DFT results

Formula	Space group	Method	Energy relative to the P-6m2 order with 35% unlike pairs [meV/atom]
MoSSe	P3m1, #156	PET-OMat-S+D3(BJ) (machine-learned potential)	-0.524